Calculated properties

With hybrid DFT (HSE06), we obtain for a neutral interstitial H atom (H_i) in TiCo2Al2 (space group I4/mmm) (25-atom cell, from the pure elements) (remark: doubtful: it includes the strain energy of another functional's geometry) an E_form of -0.3 eV.
Calculations on InGaAl2S4Se2 (space group Cm) with HSE06+D3 yield a theoretical band gap of 2.4 eV.
With DFT (LDA), we obtain for FeCoSb4(110) surface (space group P2/m) (8.4 Å film) (remark: doubtful) a work function of 4.7 eV.
With PBEsol+U+SOC, we obtain for Fe at the Pt position (FePt) in a sheet of PtS2 (25% Fe) a cell spin magnetic moment of 3.997 Bohr magnetons, a highest spin moment of any atom of 3.601 Bohr magnetons and a highest atom-resolved orbital moment m_L in absolute value of 0.043 Bohr magnetons.
Calculations on C at the N position (CN) in MgHN (space group Ama2) (1 in 16) with DFT (r2SCAN) yield a cell spin magnetic moment of 1 Bohr magnetons and a highest spin moment of any atom of 0.176 Bohr magnetons.
With hybrid DFT (HSE06), we obtain for Al at the Cd position (AlCd) (site 3 of 4) in Cd4ZnSeTe4 (space group Cm) (8.33% Al) a theoretical maximum gap around the Fermi energy of 1.448 eV and a theoretical E_LUMO − E_HOMO of 0.000 eV.
Calculations on In4Ga2B2As7N (space group P1) (close pair) with PET-MAD-S 1.6 (machine-learned potential) yield a pair interaction energy E_int (negative values indicate attraction) of 0.038 eV.
Calculations on Rb2CuAuI4Br2 (space group Fmmm) with DFT (r2SCAN) yield a formation enthalpy of -1.0 eV per atom.